DFT results

1. C [R-3m], (0001) plane strained biaxially by +2%, remaining dimensions unchanged: rev-vdW-DF2 average nearest-neighbour interatomic distance 1.454 Å, minimum distance from C to its nearest neighbors 1.454 Å, longest C bond length in the first coordination shell 1.454 Å
2. CrWN2 [Pmm2], -1% uniaxial strain along [010]: DFT (PBEsol) mean atomic volume 9 A^3/atom
3. AlNiAgPt [Pmmm]: PET-OMat-S (machine-learned potential) mean atomic volume 14 A^3/atom
4. LaNaO₂ [R-3m]: DFT (PBEsol) mean atomic volume 16 A^3/atom
5. MgNaCsSe₂ [P-4m2]: r2SCAN meta-GGA mean atomic volume 32 A^3/atom
6. TiZrBa₂O₆ [P4/mmm]: r2SCAN meta-GGA hole effective mass (harmonic mean over directions) 1.287 m_e
7. hexagonal LaBr₃, biaxially strained by -1.2% in the (0001) plane: CHGNet 0.3.0 (machine-learned potential) E_strain 0.464 meV atom⁻¹, half-trace of the in-plane stress tensor (compression negative) -0.196 GPa
8. GaAlIn₂Sc₂N₆ [Pm], biaxially strained by -1% in the (010) plane: DFT (PBE) calculated lowest direct band-gap energy E_dir 1.783 eV